Computed values

CsRbHgTe in P-43m was studied in HSE06, where its calculated band gap equals 2.55 eV.